First-principles data

Pd2AgAuSb8 (I4/mmm) by PBEsol → atomic volume 24.5 A^3/atom
Hf2Mg3N6Ta (C2/m) by PBEsol → atomic volume 10.8 A^3/atom